Simulation summary

2 F at a regular As–As bond near the interface of Al$_2$O$_3$ on In$_{0.5}$Ga$_{0.5}$As(001) with an As-terminated surface, 1.2 Å deep in In$_{0.5}$Ga$_{0.5}$As, interface 1, top As-terminated In$_{0.5}$Ga$_{0.5}$As(001)/Al$_2$O$_3$ interface; HSE06 (remark: one site in one model; the passivant doesn't stay bonded at the defect; the defect moves or rebonds away from this site; this method missed its lab check); isotropic As-75 hyperfine coupling of the atom with the most spin (charge state -1): 261.0 MHz
amorphous mixed oxide of indium, gallium and zinc in the atomic proportions 10:1:1, Ga atom (neighbours O at 1.85, 1.85, 2.03 and 2.12 Å; H at 1.66 Å; nearest metal In at 3.04 Å; 1.66 Å from the defect) at an O vacancy holding two H (charge +2; as one H on metal and a hydroxyl; the missing O was bonded to 3 In and 1 Ga; nearest metals Ga at 1.8 Å, In at 2.2 Å, In at 2.5 Å, In at 2.8 Å and In at 3.6 Å); r²SCAN (remark: not checked against measurements; a learned potential made the glass; includes a lasting rearrangement of the glass; without the cell's charged background, about 0.2 eV higher per unit of positive charge; with the core hole its sign may differ); initial-state Ga 1s binding-energy shift (relative to its element's mean in the defect-free film): 0.31 eV; initial-state Ga 1s binding-energy shift (relative to the same atom without the defect): 0.28 eV
O/Cl-Ge(111) (one Cl atop every surface Ge, 0.8 O per nm²), reaction O(g) → O(surface), simulation cell with a 1.25 nm² cross-section parallel to the surface; HSE06//r2SCAN+rVV10 (remark: r2SCAN+rVV10 missed its lab check on metals; a rebuilt layer, which a real surface needn't reach); mean reaction energy (from zero up to this coverage): -4.02 eV
isolated Au atom on a WSe$_2$ monolayer under 1.5% in-plane biaxial tensile strain; transition-state theory on PBEsol (remark: the same calculation in r2SCAN+rVV10 missed its lab check on barriers; the prefactor is assumed, and may be tenfold off); rate per path of hopping in the easiest direction (25 °C): 1.2e+11 s⁻¹; rate per path of hopping in the easiest direction (100 °C): 3.3e+11 s⁻¹
Ga$_2$O$_3$ in the amorphous state, Ga atom (bonded to 5 O; 3.91 Å from the defect) (the higher in coupling of 2 such) at an O vacancy holding one H (charge +1; as H on metal; the missing O was bonded to 3 Ga; nearest metals Ga at 1.7 Å, Ga at 1.9 Å, Ga at 2.8 Å, Ga at 2.9 Å and Ga at 3.2 Å); HSE06 on r2SCAN geometries (remark: such values missed their lab check; a learned potential made the glass); quadrupole coupling C_Q of ⁷¹Ga: -19.9 MHz
clean hexagonal La$_2$O$_3$(0001) surface, reaction La* + 3 HCl(g) + CO(g) → La vacancy holding 3 H + LaCl3(CO)(g) at a top La atom (originally bonded to 6 O), simulation cell with a 1.20 nm² cross-section parallel to the surface; HSE06-D3(BJ)//r2SCAN+rVV10 (remark: not checked against measurements); overall reaction energy per atom removed: -1.46 eV
m-hafnium(IV) oxide, silver substitutional on hafnium (AgHf), charge +2, spin 1/2, about C1 symmetry, nucleus: O with 1 Ag at 2.10 Å and 3 Hf at 2.23 to 2.50 Å, 2.56 Å from the atom with the most spin; HSE06; isotropic ¹⁷O hyperfine coupling a: -15.3 MHz; axial ¹⁷O hyperfine coupling b (A∥ = a + 2b): -10.4 MHz; quadrupole coupling eQVzz/h of ¹⁷O: -7.78 MHz; field-gradient asymmetry η: 0.22; net spin on the atom (in its Voronoi cell): 0.077 electrons; net s spin on the atom (in its PAW sphere): 0.002 electrons
(110) surface of ZnF$_2$, ligand transfer F* + AlCl(CH3)2 → CH3* + AlFCl(CH3), which hands CH3 to a top Zn atom (originally bonded to 5 F; already with 1 CH3 in place of as many F), simulation cell with a 1.65 nm² cross-section parallel to the surface; rev-vdW-DF2//r2SCAN+rVV10 (remark: not checked against measurements; other bonds change too; the ligand ends on another atom); reaction energy (from the separated reactants to the separated products): 0.11 eV; desorption energy of the gaseous product: 1.29 eV
ordered Hf$_{0.5}$Zr$_{0.5}$O$_2$ (space group #7), vacancy–vacancy defect pair (VZr–VO), O site, CN = 2 Hf + 1 Zr, ⟨d⟩ = 2.11 Å, M = 0 μB (q = +2) and 1 μB (q = +1), metastable geometry for q = +2; HSE06 (remark: a lower electronic state was found; one charge would lose its carrier to a band; such values missed their lab check); relaxation energy (charge +2, from the geometry of charge +1): 1.08 eV; relaxation energy (charge +1, from the geometry of charge +2): 1.79 eV
interstitial Ni in amorphous MgAl$_2$O$_4$, averaged over the lowest-energy site in each cell; PBEsol on r2SCAN geometries (remark: not checked against measurements; a learned potential made the glass; inside a band); transition level above valence band (0/-1): 3.73 eV
O-deficient site (V_O) with added S close to the a-HfO$_2$/a-In$_2$O$_3$ interface, 1.0 Å deep in a-HfO$_2$, measured from interface 1; HSE06 (remark: one site in one model; a metastable level; its depth differs with its charge; this method missed its lab check); transition level above valence band of amorphous In2O3 (+4/+3): 1.62 eV; transition level above valence band of amorphous In2O3 (+3/+2): 0.47 eV
4H-carborundum (space group #186), calcium substitutional on carbon (CaC), 4H phase, 1×10²⁰ cm⁻³ of off-center Ca_C(h) in the +2 charge state, without electron-phonon scattering; HSE06 (partly with r2SCAN force constants) + T-matrix and Boltzmann transport (remark: the same calculation in r2SCAN missed its lab check on dopants that give free carriers; the defect's scattering is probably a little low; rough, as its electronic state depends on the k-points); mean phonon-defect scattering rate from the force-constant change alone (2 THz): 0.92 ns⁻¹; mean phonon-defect scattering rate from the force-constant change alone (3 THz): 8.1 ns⁻¹; mean phonon-defect scattering rate from the force-constant change alone (4 THz): 97 ns⁻¹; mean phonon-defect scattering rate from the force-constant change alone (6 THz): 180 ns⁻¹; mean phonon-defect scattering rate from the force-constant change alone (8 THz): 180 ns⁻¹; mean phonon-defect scattering rate from the force-constant change alone (12 THz): 170 ns⁻¹